Computed values

SCAN predicts that neutral antisite Al on the Ru sublattice (Al_Ru) (site 2 of 3) in orthorhombic Al₄Ir₃Ru₃Ti₂ [No. 44] (24-site supercell, all Δμ = 0 relative to the elemental phases) (remark: doubtful: it includes the strain energy of another functional's geometry) has a formation enthalpy of 1.57 eV.